Calculations on tetragonal Mo2RhPt (P4/mmm) with DFT (r2SCAN) yield a N(E) within ~0.4 eV of E_F of 0.685 states/eV per atom.

Calculations on titanium incorporated on the zirconium sublattice in cubic Sr2ZrAlO6 (Fm-3m) (1 in 4) with WC yield a N(E) within ~0.4 eV of E_F of 0.469 states/eV per atom and a max. atomic spin moment m_s of 0.004 μ_B.

Calculations on L12 Pt3In (Pm-3m) with hybrid DFT (HSE06) yield a N(E) within ~0.4 eV of E_F of 0.576 states/eV per atom.

With DFT (r2SCAN), we obtain for lutetium incorporated on the yttrium sublattice (next to 3 S, 1 Se and 2 Si) in monoclinic Y4SiSeS2 (P2/m) (1 in 16) a N(E) within ~0.4 eV of E_F of 0.313 states/eV per atom.

Calculations on Ta4W3Ir (Pmmm) with vdW-DF-C09 yield a N(E) within ~0.4 eV of E_F of 0.526 states/eV per atom.

With HSE12s, we obtain for yttrium incorporated on the strontium sublattice (16-fold site) in monoclinic Sr3Ag11 (C2/m) (1 in 6) a N(E) within ~0.4 eV of E_F of 0.334 states/eV per atom.

With DFT (PBEsol), we obtain for tantalum incorporated on the zirconium sublattice in trigonal Hf3ZrBi2P2 (P3m1) (1 in 4) a N(E) within ~0.4 eV of E_F of 0.285 states/eV per atom.

With DFT-LDA, we obtain for tetragonal CrPt (P4/mmm) a N(E) within ~0.4 eV of E_F of 1.236 states/eV per atom, a spin polarization P close to the Fermi level of 11.96 % and a max. atomic spin moment m_s of 0.421 μ_B. Experiment gives CrPt (CuAuI type, P4/mmm) an ordered moment of 2.24 μB (for Cr, 300 K, atomically ordered).

Calculations on a neutral Y vacancy in YRhPt2 (P4/mmm) (32-atom cell) with hybrid DFT (HSE06) yield a N(E) within ~0.4 eV of E_F of 0.701 states/eV per atom.

With hybrid DFT (HSE06), we obtain for a neutral thallium antisite on the antimony site (site 2 of 2) in orthorhombic AuTlSb (Pna21) (24-atom cell) a N(E) within ~0.4 eV of E_F of 0.292 states/eV per atom.

Calculations on V substituting for In in Nb3In (Pm-3n) (12.5% V) with HISS yield a N(E) within ~0.4 eV of E_F of 0.857 states/eV per atom.

Calculations on a neutral copper antisite on the rhodium site in trigonal Rh2Cu (P-3m1) (27-atom cell) with DFT (PBEsol) yield a N(E) within ~0.4 eV of E_F of 1.183 states/eV per atom.

With hybrid DFT (HSE06), we obtain for tetragonal Ca4AuZn (P4/mmm) a N(E) within ~0.4 eV of E_F of 0.649 states/eV per atom.

Calculations on a substitutional tin impurity in hcp nickel (P63/mmc) (1 in 36) with r²SCAN+rVV10 yield a N(E) within ~0.4 eV of E_F of 1.374 states/eV per atom, a spin polarization P close to the Fermi level of -74.74 % and a max. atomic spin moment m_s of 0.761 μ_B.

With DFT (PBEsol), we obtain for a neutral C interstitial in Sc3CoAl3Sn2 (P31m) (27-atom cell) a N(E) within ~0.4 eV of E_F of 0.451 states/eV per atom.

Calculations on phosphorus incorporated on the tellurium sublattice in orthorhombic Sc5Si2Te (Fmmm) (1 in 4) with r²SCAN+SOC yield a N(E) within ~0.4 eV of E_F of 1.149 states/eV per atom.